Sc3Au2CuZn3 (P31m), neutral Sc_Au, 27-site supercell, all Δμ = 0 relative to the elemental phases by HSE06 (remark: doubtful: it includes the strain energy of another functional's geometry) -> formation energy 3.04 eV
Zn2Si2PAs3 (C2), S_P, on 1 of 4 sublattice sites by HSE06 -> calculated gap between filled and empty levels 0.000 eV
Mg2Pb (Fm-3m), Cu substituting for Mg, 1 in 16 by PBEsol -> density of states within about 0.4 eV of the Fermi level 0.173 states/eV per atom
VTeI (P2_1/m) by HSE06+D3 -> mean spacing of the layers 6.805 Å